DFT results

Calculations on the reaction Rh(hfac)(CO)2* → Rh(CO)2* + hfac* on Rh(211) precovered with 4.5 Si per nm² (1.78 nm² cell, hfac: hexafluoroacetylacetonate) with optB88-vdW//rev-vdW-DF2 (remark: the same calculation in rev-vdW-DF2 missed its lab check on clean surfaces' barriers; DFT didn't follow the whole path; it binds differently on the clean surface; the clean surface's value is doubtful) yield a ΔΔE_TS (covered − clean, each vs. gas phase) of 0.49 eV.

With r2SCAN+rVV10//rev-vdW-DF2, we obtain for the reaction Ru(cymene)(chd)* → Ru(cymene)* + chd* on Ru(0001) precovered with 5.7 NH per nm² (1.59 nm² cell, chd: 1,3-cyclohexadiene, cymene: p-cymene) (remark: the same calculation in rev-vdW-DF2 missed its lab check on clean surfaces' barriers; the barrier may be too high, as the path starts above the reactants' lowest state; the clean surface's value is doubtful; it binds differently on the clean surface) a ΔΔE_TS (covered − clean, each vs. gas phase) of 2.20 eV.

Calculations on the dissociation of adsorbed TiBr₄ into adsorbed TiBr₃ and Br on the Si-terminated C54-TiSi₂(111) surface precovered with 8.8 CH₃/nm² (cell cross-section 1.36 nm^2) with rev-vdW-DF2 (remark: this method missed its lab check on clean surfaces' barriers; the surface itself rearranges; the layer rearranges into a higher form than its reference, and a lower one may exist; may include a further rebuilding of the surface; it binds differently on the clean surface) yield a ΔΔE_TS (covered − clean, each vs. gas phase) of 1.75 eV.

Calculations on the reaction TiF2* → TiF* + F* on Al-terminated Al3Ti(110) precovered with 10.7 C per nm² (1.4 nm² cell) with optB88-vdW//rev-vdW-DF2 (remark: the same calculation in rev-vdW-DF2 missed its lab check on clean surfaces' barriers; the layer has a lower arrangement that the search missed; the saddle has no imaginary mode on a rigid slab; the surface itself rearranges; counts from the reactant's rearranged layer; the top may be too high, as its layer is in a higher form than the reactant's; may include a further rebuilding of the surface; the saddle is mainly another motion than the bond's breaking) yield a ΔΔE_TS (covered − clean, each vs. gas phase) of -2.70 eV.

With optB88-vdW//rev-vdW-DF2, we obtain for the elementary step SiH₂Cl₂* → SiH₂Cl* + Cl* on NiSi(111) (Ni/Si termination, PF₃ precoverage 2.6 nm⁻²) (cell cross-section 1.16 nm^2) (remark: the same calculation in rev-vdW-DF2 missed its lab check on clean surfaces' barriers; the saddle is mainly another motion than the bond's breaking; the clean surface's value is doubtful) a ΔΔE_TS (covered − clean, each vs. gas phase) of 0.23 eV.

Calculations on the conversion of surface-bound N₂H₄ to surface-bound NH₂NH and one H adatom on Mo(110) with acac preadsorbed at an areal density of 2.3 nm⁻² (1.75 nm² cell, acac: acetylacetonate) with rev-vdW-DF2 (remark: this method missed its lab check on clean surfaces' barriers; the layer has a lower arrangement that the search missed; the clean surface's cell may differ in width) yield a ΔΔE_TS (covered − clean, each vs. gas phase) of 0.36 eV.

With RPBE//rev-vdW-DF2, we obtain for cleavage of SiH₃N(CH₃)₂* into SiH₂N(CH₃)₂* + H* on a NiSi₂(111) slab terminated by Si and pre-covered by 7.8 CO per nm² (cell cross-section 1.15 nm^2) (remark: the layer has a lower arrangement that the search missed; the layer is metastable; it binds differently on the clean surface) a ΔΔE_TS (covered − clean, each vs. gas phase) of 1.11 eV.

With optB88-vdW//rev-vdW-DF2, we obtain for cleavage of SiH₂I₂* into SiH₂I* + I* on a NbSi₂(101̄2) slab terminated by Si and pre-covered by 7.8 CH₃O per nm² (cell cross-section 1.53 nm^2) (remark: the same calculation in rev-vdW-DF2 missed its lab check on clean surfaces' barriers; the saddle has no imaginary mode on a rigid slab; the surface itself rearranges; the layer rearranges into a higher form than its reference, and a lower one may exist; it binds differently on the clean surface) a ΔΔE_TS (covered − clean, each vs. gas phase) of 3.86 eV.